Calculated properties

Within r2SCAN meta-GGA, La₂MgZn₄Ga₃ (space group P-4m2) is found to have an abs. cross section per particle volume (small sphere in water, 400–700 nm) of 14 μm²/μm³ and an abs. cross section per particle volume (small sphere in water, 700–1350 nm) of 5.7 μm²/μm³.

Within r2SCAN meta-GGA, La₂Ru₂In (space group C2/c) is found to have an abs. cross section per particle volume (small sphere in water, 400–700 nm) of 13 μm²/μm³ and an abs. cross section per particle volume (small sphere in water, 700–1350 nm) of 4.1 μm²/μm³.

Within r2SCAN meta-GGA, Ca₂Rh₅B₂Bi (space group P4/mbm) is found to have an abs. cross section per particle volume (small sphere in water, 400–700 nm) of 17 μm²/μm³ and an abs. cross section per particle volume (small sphere in water, 700–1350 nm) of 5.8 μm²/μm³.

Within r2SCAN meta-GGA, Sc₂TiRh₃ (space group P4/mmm) is found to have an abs. cross section per particle volume (small sphere in water, 400–700 nm) of 15 μm²/μm³ and an abs. cross section per particle volume (small sphere in water, 700–1350 nm) of 6.1 μm²/μm³.

Within r2SCAN meta-GGA, Zr₂TiPtN (space group P4/mmm) is found to have an abs. cross section per particle volume (small sphere in water, 400–700 nm) of 17 μm²/μm³ and an abs. cross section per particle volume (small sphere in water, 700–1350 nm) of 5.4 μm²/μm³.

Within r2SCAN meta-GGA, Y₂RuPt₃Si₄ (space group P-4m2) is found to have an abs. cross section per particle volume (small sphere in water, 400–700 nm) of 16 μm²/μm³ and an abs. cross section per particle volume (small sphere in water, 700–1350 nm) of 6.7 μm²/μm³.

Within r2SCAN meta-GGA, Mg4Zn3 (space group R-3) is found to have an abs. cross section per particle volume (small sphere in water, 400–700 nm) of 6.8 μm²/μm³ and an abs. cross section per particle volume (small sphere in water, 700–1350 nm) of 1.1 μm²/μm³.

CuAuGa₂Te₄ (space group I-42m) was studied in r2SCAN+rVV10, where its abs. cross section per particle volume (small sphere in water, 400–700 nm) equals 6.9 μm²/μm³ and its abs. cross section per particle volume (small sphere in water, 700–1350 nm) equals 3.6 μm²/μm³.

Within r2SCAN meta-GGA, Zr3TaSi2 (space group Fmm2) is found to have an abs. cross section per particle volume (small sphere in water, 400–700 nm) of 13 μm²/μm³ and an abs. cross section per particle volume (small sphere in water, 700–1350 nm) of 4.3 μm²/μm³.

Within r2SCAN meta-GGA, TmCuPb (space group P6₃mc) is found to have an abs. cross section per particle volume (small sphere in water, 400–700 nm) of 12 μm²/μm³ and an abs. cross section per particle volume (small sphere in water, 700–1350 nm) of 2.6 μm²/μm³.

ZrNbB₄ (space group P6/mmm) was studied in r2SCAN meta-GGA, where its abs. cross section per particle volume (small sphere in water, 400–700 nm) equals 18 μm²/μm³ and its abs. cross section per particle volume (small sphere in water, 700–1350 nm) equals 4.7 μm²/μm³.

Ti₂MnIr₂AuAl₂ (space group P-4m2) was studied in r2SCAN meta-GGA, where its abs. cross section per particle volume (small sphere in water, 400–700 nm) equals 9.1 μm²/μm³ and its abs. cross section per particle volume (small sphere in water, 700–1350 nm) equals 4.4 μm²/μm³.

Co2N (space group Pnnm) was studied in r2SCAN meta-GGA, where its abs. cross section per particle volume (small sphere in water, 400–700 nm) equals 15 μm²/μm³ and its abs. cross section per particle volume (small sphere in water, 700–1350 nm) equals 3.5 μm²/μm³.

Within r2SCAN meta-GGA, Ca₇Al₁₃ (space group P-3m1) is found to have an abs. cross section per particle volume (small sphere in water, 400–700 nm) of 15 μm²/μm³ and an abs. cross section per particle volume (small sphere in water, 700–1350 nm) of 5.4 μm²/μm³.

Within r2SCAN meta-GGA, Ba₃AgAl₄ (space group Pmmn) is found to have an abs. cross section per particle volume (small sphere in water, 400–700 nm) of 19 μm²/μm³ and an abs. cross section per particle volume (small sphere in water, 700–1350 nm) of 5.5 μm²/μm³.

Within r2SCAN meta-GGA, Hf₂AgGa₃ (space group Cm) is found to have an abs. cross section per particle volume (small sphere in water, 400–700 nm) of 12 μm²/μm³ and an abs. cross section per particle volume (small sphere in water, 700–1350 nm) of 5.4 μm²/μm³.

Within r2SCAN meta-GGA, La₃InGa₂ (space group P4/mmm) is found to have an abs. cross section per particle volume (small sphere in water, 400–700 nm) of 17 μm²/μm³ and an abs. cross section per particle volume (small sphere in water, 700–1350 nm) of 3.7 μm²/μm³.

Within r2SCAN meta-GGA, Co₂RuZnN (space group P4/mmm) is found to have an abs. cross section per particle volume (small sphere in water, 400–700 nm) of 17 μm²/μm³ and an abs. cross section per particle volume (small sphere in water, 700–1350 nm) of 3.6 μm²/μm³.

Within r2SCAN meta-GGA, La₂RuPt₃Al₄ (space group P-4m2) is found to have an abs. cross section per particle volume (small sphere in water, 400–700 nm) of 20 μm²/μm³ and an abs. cross section per particle volume (small sphere in water, 700–1350 nm) of 5.4 μm²/μm³.

V₄NiAuC₂ (space group P-6m2) was studied in r2SCAN meta-GGA, where its abs. cross section per particle volume (small sphere in water, 400–700 nm) equals 12 μm²/μm³ and its abs. cross section per particle volume (small sphere in water, 700–1350 nm) equals 3.7 μm²/μm³.

Within r2SCAN meta-GGA, HfNiZn₂ (space group Cmcm) is found to have an abs. cross section per particle volume (small sphere in water, 400–700 nm) of 15 μm²/μm³ and an abs. cross section per particle volume (small sphere in water, 700–1350 nm) of 5.8 μm²/μm³.

Within r2SCAN meta-GGA, SrCa₂Pd₉ (space group R-3m) is found to have an abs. cross section per particle volume (small sphere in water, 400–700 nm) of 21 μm²/μm³ and an abs. cross section per particle volume (small sphere in water, 700–1350 nm) of 5.1 μm²/μm³.

YCuSi (space group I4₁md) was studied in r2SCAN meta-GGA, where its abs. cross section per particle volume (small sphere in water, 400–700 nm) equals 27 μm²/μm³ and its abs. cross section per particle volume (small sphere in water, 700–1350 nm) equals 5.7 μm²/μm³.

Within r2SCAN meta-GGA, Zr2Ge (space group I4/mmm) is found to have an abs. cross section per particle volume (small sphere in water, 400–700 nm) of 15 μm²/μm³ and an abs. cross section per particle volume (small sphere in water, 700–1350 nm) of 5.2 μm²/μm³.

Within r2SCAN meta-GGA, SrGaSn₂ (space group C2/c) is found to have an abs. cross section per particle volume (small sphere in water, 400–700 nm) of 12 μm²/μm³ and an abs. cross section per particle volume (small sphere in water, 700–1350 nm) of 4.3 μm²/μm³.

Within r2SCAN meta-GGA, Mg₅Au₄ (space group P6₃/mcm) is found to have an abs. cross section per particle volume (small sphere in water, 400–700 nm) of 13 μm²/μm³ and an abs. cross section per particle volume (small sphere in water, 700–1350 nm) of 1.8 μm²/μm³.

Within r2SCAN meta-GGA, ScMg₅ (space group P4/mmm) is found to have an abs. cross section per particle volume (small sphere in water, 400–700 nm) of 9.3 μm²/μm³ and an abs. cross section per particle volume (small sphere in water, 700–1350 nm) of 2.6 μm²/μm³.

Within r2SCAN meta-GGA, Sc₅SbSe₄ (space group Immm) is found to have an abs. cross section per particle volume (small sphere in water, 400–700 nm) of 20 μm²/μm³ and an abs. cross section per particle volume (small sphere in water, 700–1350 nm) of 20 μm²/μm³.

PdPt₂Ga₂ (space group C2/m) was studied in r2SCAN meta-GGA, where its abs. cross section per particle volume (small sphere in water, 400–700 nm) equals 20 μm²/μm³ and its abs. cross section per particle volume (small sphere in water, 700–1350 nm) equals 4.9 μm²/μm³.

Within r2SCAN meta-GGA, NbPd₁₅Sn₄ (space group P4/mmm) is found to have an abs. cross section per particle volume (small sphere in water, 400–700 nm) of 12 μm²/μm³ and an abs. cross section per particle volume (small sphere in water, 700–1350 nm) of 2.6 μm²/μm³.

LaMnSi (space group P4/nmm) was studied in r2SCAN meta-GGA, where its abs. cross section per particle volume (small sphere in water, 400–700 nm) equals 15 μm²/μm³ and its abs. cross section per particle volume (small sphere in water, 700–1350 nm) equals 5.2 μm²/μm³.

V2Ir9Pt (space group P4/mmm) was studied in r2SCAN meta-GGA, where its abs. cross section per particle volume (small sphere in water, 400–700 nm) equals 6.8 μm²/μm³ and its abs. cross section per particle volume (small sphere in water, 700–1350 nm) equals 2.2 μm²/μm³.